{"compound": "triclinic CsV2MoO8", "space_group": "P-1", "method": "r2SCAN+U", "E_hull [meV atom⁻¹]": 19}
{"compound": "trigonal ordered ZnSe0.2S0.8", "space_group": "P3m1", "system": "electron carriers", "method": "r2SCAN + spin-orbit coupling", "thermoelectric power at 300 K and a carrier density of 1e+18 cm⁻³ [μV K⁻¹]": -280, "thermoelectric power at 300 K and a carrier density of 1e+19 cm⁻³ [μV K⁻¹]": -110, "thermoelectric power at 300 K and a carrier density of 1e+20 cm⁻³ [μV K⁻¹]": -31}
{"compound": "rhombohedral ZnInGaO4", "space_group": "R3m", "system": "point defect H(O), at (0, 0, 0.36), Wyckoff 3a", "method": "r2SCAN with HSE06 band edges", "remark": "further charges may be stable", "(0/+) charge transition level above the VBM [eV]": 2.98}
{"compound": "triclinic Sr8Au2P", "space_group": "P-1", "method": "r²SCAN", "plasma frequency ωp [eV]": 1.43, "Fermi-surface rms average of vF [×10⁵ m/s]": 2.53, "electrical resistivity times electron MFP [×10⁻¹⁶ Ω m²]": 65.4, "lowest plasma frequency ωp [eV]": 0.96, "largest principal plasma frequency [eV]": 1.80, "best-axis ρλ [×10⁻¹⁶ Ω m²]": 44.5}
{"compound": "Sc2Ir5AlSi2", "space_group": "P4/mbm", "method": "r²SCAN", "Si-site field-gradient asymmetry parameter": 0.18}
{"compound": "Cs2Li2ZnF6", "space_group": "R-3m", "method": "r²SCAN", "Li NQCC (absolute value) [MHz]": 0.389, "frequency of the uppermost Li NQR line [MHz]": 0.195, "main component Vzz of the EFG tensor at Zn [×10²¹ V/m²]": 0.007, "Zn-site field-gradient asymmetry parameter": 0.00, "Zn NQCC (absolute value) [MHz]": 0.022, "frequency of the uppermost Zn NQR line [MHz]": 0.007}
{"compound": "tetragonal Hf2TiAu", "space_group": "P4/mmm", "system": "197Au nuclear gamma resonance (NGR) spectrum", "method": "r²SCAN", "Au quadrupole splitting [mm/s]": -2.01, "main component Vzz of the EFG tensor at Au [×10²¹ V/m²]": -19.0, "Au-site field-gradient asymmetry parameter": 0.00}
{"compound": "amorphous Si3N4", "system": "Co on Si's site, mean over sites", "method": "HSE", "remark": "this method missed its lab check in oxides; a learned potential made the glass; only 2 of 6 sites gave a value", "vertical transition level (-2 → -3) relative to the valence band maximum [eV]": 5.07, "-2 → -3 charge transition level below the conduction band bottom, atoms fixed in the relaxed structure of charge state -2 [eV]": -0.77}
{"compound": "orthorhombic KZnAuSe2", "space_group": "Cmme", "method": "r2SCAN+rVV10", "main component Vzz of the EFG tensor at Au [×10²¹ V/m²]": -43.3, "Au-site field-gradient asymmetry parameter": 0.74, "Au NQCC (absolute value) [MHz]": 573, "frequency of the uppermost Au NQR line [MHz]": 311}
{"compound": "MgMnRuGa", "space_group": "F-43m", "method": "r2SCAN + spin-orbit coupling", "m_orb(Mn) for M ∥ [1 −1 1] [μB]": 0.023, "m_orb(Ru) for M ∥ [1 −1 1] [μB]": -0.006, "m_orb(Ga) for M ∥ [1 −1 1] [μB]": -0.002, "m_orb(Mn) for M ∥ [110] [μB]": 0.025, "m_orb(Ga) for M ∥ [110] [μB]": 0.001}
{"compound": "triclinic KHg2RhBr8", "space_group": "P-1", "method": "r2SCAN+rVV10", "Hg NQCC (absolute value) [MHz]": 199, "frequency of the uppermost Hg NQR line [MHz]": 111}
{"compound": "orthorhombic UPt", "space_group": "Cmcm", "method": "r²SCAN", "main component Vzz of the EFG tensor at Pt [×10²¹ V/m²]": 12.9, "Pt-site field-gradient asymmetry parameter": 0.03}
{"compound": "1L-MoS2 channel with an a-Nb0.9Hf0.1O2.45 dielectric", "method": "r2SCAN with hybrid band edges", "remark": "a learned potential made the glass; this method failed its lab check", "CBO (Nb0.9Hf0.1O2.45 relative to MoS2) [eV]": 0.286, "VBO (hole barrier) [eV]": 2.578}
{"compound": "orthorhombic SrBiO2Br", "space_group": "Cmcm", "system": "point defect Sr(Bi), under the most favorable growth conditions for the defect", "method": "r2SCAN with HSE06 band edges", "remark": "further charges may be stable", "energy of defect formation with the Fermi level at the gap centre [eV]": -0.21}
{"compound": "orthorhombic VFeNiRh", "space_group": "Pmmm", "method": "r2SCAN + spin-orbit coupling", "Ni orbital moment for magnetization along the b axis [μB]": 0.021, "Rh orbital moment for magnetization along the b axis [μB]": 0.027}
{"compound": "tetragonal CaAg2V4O12", "space_group": "P4/nbm", "method": "r2SCAN + spin-orbit coupling", "remark": "The holes are so heavy that they may hop rather than move in bands, which the calculation assumes", "ratio of electrical conductivity to relaxation time at 900 K without doping [×10¹⁸ per Ω m s]": 2.4e-05}
{"compound": "monoclinic Ga2S3", "space_group": "Cm", "method": "r2SCAN + spin-orbit coupling", "undoped thermopower at 900 K with ∇T along the direction of best electrical conduction [μV K⁻¹]": -402, "zero-doping Seebeck coefficient at 900 K in the second most conductive principal direction [μV K⁻¹]": -1109, "intrinsic thermopower along the third most conductive direction at 900 K [μV K⁻¹]": -1031}
{"compound": "hexagonal EuAuSb", "space_group": "P63/mmc", "method": "r2SCAN+rVV10", "Au NQCC (absolute value) [MHz]": 456, "frequency of the uppermost Au NQR line [MHz]": 228}
{"compound": "Rh3Se8–6H-SiC(0001) interface", "method": "r²SCAN", "interfacial energy γ [J m-2]": 1.31}
{"compound": "rhombohedral PtIrTe3", "space_group": "R-3m", "method": "r2SCAN+rVV10", "main component Vzz of the EFG tensor at Pt [×10²¹ V/m²]": 3.88, "Pt-site field-gradient asymmetry parameter": 0.00, "main component Vzz of the EFG tensor at Ir [×10²¹ V/m²]": 7.22, "Ir-site field-gradient asymmetry parameter": 0.00, "Ir NQCC (absolute value) [MHz]": 142, "frequency of the uppermost Ir NQR line [MHz]": 71.2}
{"compound": "tetragonal MnAlSi", "space_group": "I4mm", "system": "point defect B(Si), under the most favorable growth conditions for the defect", "method": "r2SCAN with HSE06 band edges", "remark": "further charges may be stable", "energy of defect formation with the Fermi level at the gap centre [eV]": 1.53}
{"compound": "Co2Ir", "space_group": "C2/m", "method": "r²SCAN", "main component Vzz of the EFG tensor at Ir [×10²¹ V/m²]": 4.21, "Ir-site field-gradient asymmetry parameter": 0.20, "Ir NQCC (absolute value) [MHz]": 83.1, "frequency of the uppermost Ir NQR line [MHz]": 41.8}
{"compound": "orthorhombic YTe2Se", "space_group": "Cmcm", "method": "r2SCAN+rVV10", "T_vis of a 10 nm film [%]": 54}
{"compound": "orthorhombic YBiO3", "space_group": "Pnma", "system": "point defect Fe(Y)", "method": "r2SCAN with HSE06 band edges", "remark": "further charges may be stable", "classical activation barrier to radiationless hole capture at a centre of charge -1 [eV]": 0.47}